[DFT-LDA] Hg₂SSe [No. 122] (remark: doubtful: it includes the strain energy of another functional's geometry): enthalpy of formation = -0.23 eV/atom